Simulation summary

At the RPBE ΔSCF on r²SCAN+rVV10 geometries level, an O atom (in C4MoO4; bonded to C; O-C 1.17 Å) of reacted Mo(CO)6 (split into C4MoO4 (on Rh) and 2 × CO (on Rh)) on bare Rh(111) (coverage 1.01 per nm²) (remark: not checked against measurements; other products may be lower) shows a chemical shift ΔE_b of the O 1s photoelectron line against C-bonded O in Mo hexacarbonyl vapour, on adding the substrate's work function before adsorption of -3.66 eV. At the r2SCAN level, F on O's site in HfO2 (Pca21) (on the 4a site with 3 Hf + 1 O neighbours at a mean 2.21 Å) shows a Bader charge on F for defect charge state q = +1 of -0.82 e and a Bader charge on F for defect charge state q = -1 of -0.82 e. According to HSE06, HfO2:(V,N) in the polar Pca2₁ phase, 3.12% cation-site V and 1.56% anion-site N (zero external stress, one Hf31VO63N SQS supercell, one domain, index 1 for the long axis and 3 for the polar axis, pointing along P relative to fluorite) (remark: not checked against measurements) has a piezoelectric modulus e33 of -1.37 C/m², a piezoelectric modulus e31 of -2.31 C/m², a piezoelectric modulus e32 of -1.57 C/m², a piezoelectric modulus e15 of -0.44 C/m² and a piezoelectric modulus e24 of 0.52 C/m². At the HSE06 on r²SCAN geometries level, an O atom (bonded to 2 In and 1 Ga; 2.65 Å from the defect) at interstitial H (charge -1; as H on metal; nearest metals In at 1.8 Å, In at 2.7 Å, In at 2.7 Å, In at 3.1 Å and In at 3.1 Å) in amorphous In-Ga-Zn oxide (In:Ga:Zn = 10:1:1) (remark: such values missed their lab check; a learned potential made the glass; usually not the lowest form at this charge) shows a ¹⁷O quadrupole coupling constant (C_Q) of 5.07 MHz. At the transition-state theory on rev-vdW-DF2//r²SCAN+rVV10 level, the reaction OH* + aniline → NHPh* + H2O on amorphous InGaZnO4 with 6.9×10¹⁴ OH/cm² (1.16 nm² supercell, gas pressure 10 Pa) (remark: not checked against measurements; one patch of a glass that a learned potential made; other bonds change too; the slab has a lower form) shows an Arrhenius activation energy of the gaseous product's desorption step, 250 °C of 0.82 eV and a log10 of the first-order rate constant for desorption of the gaseous product in s⁻¹ at 250 °C of 9.3. At the r²SCAN+rVV10 level, single Au atom on free-standing graphene with a six-atom vacancy (one ring removed) whose 6 edge atoms are substituted by O (at the energy maximum along the penetration reaction coordinate) (remark: the saddle is unconfirmed) shows a distance from the sheet's mid-plane of 0.00 Å, a Bader charge of Au of 0.04 e, a Hirshfeld spin moment of Au of 0.74 μB, a net spin magnetization of 1 μB, a nearest-neighbor Au–O distance of 2.84 Å and a structural deformation energy of the sheet of 0.01 eV. At the PBEsol ΔSCF on r²SCAN+rVV10 geometries level, a Cl atom (in Cl3MoO; bonded to Mo, and to Co of the surface; one of 2 alike) of the adsorbed product of the step MoOCl4 → MoOCl3* + Cl* on adsorbate-free Co (0001) facet (1.19 nm⁻² coverage) (remark: not checked against measurements; the product may have lower forms) shows a Cl 2p3/2 binding energy shift relative to Cl bonded to Mo in gas-phase MoOCl4 (work function of the adsorbate-free surface added) of -2.14 eV. According to CCSD(T)//PBE0-D3(BJ), the gas-phase reaction Al(CH3CH(CH2)CH3)2(CH3) → AlH(CH3CH(CH2)CH3)(CH3) + CH3C(CH2)CH3 (remark: the same calculation in ωB97M-V missed its lab check on main-group barriers) has an Eyring activation enthalpy at 298 K (single step) of 108.6 kJ/mol.